BaPdPt2 [R-3m] by PBEsol -> G-modulus 52 GPa, Young's modulus 138 GPa